DFT results

| Crystal | Space group | Case | Method | Remark | Result |
|---|---|---|---|---|---|
| ScHf₅C₆ | C2/m | - | HSE12s | - | DOS within ~0.4 eV of EF 0.201 states/eV per atom |
| BaCoGa₄ | Pmma | neutral Ga_Co defect, 24-atom host supercell | DFT (r2SCAN) | - | DOS within ~0.4 eV of EF 0.342 states/eV per atom |
| ordered Sn₀.₅Ge₀.₂₅Si₀.₂₅ | P6₃mc | Bi_Sn defect (next to 1 Ge and 3 Sn), site fraction 1/16 | DFT (PBEsol) | - | DOS within ~0.4 eV of EF 0.299 states/eV per atom |
| Ba₄PdZn₃ | Pmm2 | In_Zn defect (site 3 of 3), site fraction 1/12 | DFT (PBEsol) | - | DOS within ~0.4 eV of EF 0.855 states/eV per atom |
| Mg₂PdNi | P4/mmm | Co_Ni defect, 25% Co doping | DFT (r2SCAN) | - | DOS within ~0.4 eV of EF 0.393 states/eV per atom; spin polarization P close to the Fermi level -4.44 %; net spin magnetic moment per cell 0.458 μ_B; largest local magnetic moment (spin contribution) 1.524 μ_B |
| Nb₅Si₃ | P6₃/mcm | Mn_Nb defect (8-fold site), site fraction 1/20 | hybrid DFT (HSE06) | - | DOS within ~0.4 eV of EF 0.511 states/eV per atom; spin polarization P close to the Fermi level 0.98 %; net spin magnetic moment per cell 2.294 μ_B; largest local magnetic moment (spin contribution) 3.751 μ_B |
| IrNi₅Cu₂ | Immm | - | DFT (PBEsol) | - | DOS within ~0.4 eV of EF 1.520 states/eV per atom; spin polarization P close to the Fermi level -10.63 %; largest local magnetic moment (spin contribution) 0.163 μ_B |
| Zr₅AlSb₃ | P6₃/mcm | neutral Zr_Al defect, 36-atom host supercell | DFT (r2SCAN) | - | DOS within ~0.4 eV of EF 0.521 states/eV per atom |
| Pt₂Sn₃ | P6₃/mmc | Al_Sn defect (10-fold site), 16.7% Al doping | DFT-LDA | - | DOS within ~0.4 eV of EF 0.315 states/eV per atom |
| kappa-Zr₉Mo₄O₃ | - | F_O defect, site fraction 1/6 | r2SCAN+SOC | - | DOS within ~0.4 eV of EF 0.642 states/eV per atom |
| YAu₆Al | C2/m | neutral Va_Al defect, 32-atom host supercell | DFT (r2SCAN) | - | DOS within ~0.4 eV of EF 0.329 states/eV per atom |
| PtAl₈ | I4/mmm | neutral Heᵢ defect, 27-atom host supercell | MS1 | - | DOS within ~0.4 eV of EF 0.343 states/eV per atom |
| PtPdSi | Pnma | Au substituting for Pd, 1 in 8 | DFT (r2SCAN) | - | DOS within ~0.4 eV of EF 0.174 states/eV per atom |
| Fe₅Co₄Ni | P4/m | - | TPSS | - | DOS within ~0.4 eV of EF 0.867 states/eV per atom; spin polarization P close to the Fermi level -65.64 %; largest local magnetic moment (spin contribution) 2.734 μ_B |
| FeIr₃ | Pm3̄m | - | AM05 | - | DOS within ~0.4 eV of EF 1.137 states/eV per atom; largest local magnetic moment (spin contribution) 0.001 μ_B |
| ScHf2B6 | P-31m | W substituting for Hf, 1 in 12 | DFT (PBEsol) | - | DOS within ~0.4 eV of EF 0.134 states/eV per atom |
| La3Cu4Zn7 | C2/m | neutral Cu vacancy (9-fold site), 28-atom cell | r2SCAN+SOC | - | DOS within ~0.4 eV of EF 0.558 states/eV per atom |
| SrCu₃ | C2/m | Ca_Sr defect (20-fold site), site fraction 1/9 | hybrid DFT (HSE06) | - | DOS within ~0.4 eV of EF 0.351 states/eV per atom |
| B2 PdCu | Pm-3m | Rh substituting for Cu, 1 in 16 | DFT (PBEsol) | doubtful: the average over energy may be far from the value at the Fermi level itself, and can even change the other way | DOS within ~0.4 eV of EF 0.993 states/eV per atom |
| MgY₃C | Pm3̄m | neutral Va_Mg defect, 40-atom host supercell | DFT (PBEsol) | - | DOS within ~0.4 eV of EF 0.976 states/eV per atom |
| PdTe₄ | Pmna | Se_Te defect (4-fold site), site fraction 1/32 | HSE06+D3(BJ) | - | DOS within ~0.4 eV of EF 0.380 states/eV per atom |
| Cu3Au-type TaIr₃ | - | In_Ir defect, site fraction 1/24 | r2SCAN+SOC | - | DOS within ~0.4 eV of EF 0.365 states/eV per atom |
| Ca₂PdAl₃ | R3̄m | neutral Al_Ca defect, 24-atom host supercell | DFT (r2SCAN) | - | DOS within ~0.4 eV of EF 0.438 states/eV per atom |
| BaPdRhGe₂ | I4̄m2 | neutral Ge_Rh defect, 25-atom host supercell | DFT (PBEsol) | - | DOS within ~0.4 eV of EF 0.527 states/eV per atom |